First-principles data

With PBEsol ΔSCF on r2SCAN+rVV10 geometries, we obtain for a surface Ru atom (bonded to 6 Al and 4 Ru, and to N and Ta of the adsorbate; 0.3 Å above the adsorbate-free surface's top heavy atom; one of 2 alike) beside reacted Ta(NMe2)5 (split into C8H24N4Ta (on Al and Ru), C2H5N (on Al and Ru) and H (on Ru)) on clean (110) surface of RuAl (coverage 1.00 per nm²) (remark: its lab check passed, but had no case like this; other products may be lower) a Ru 3d5/2 BE shift from the substrate signal of 0.46 eV.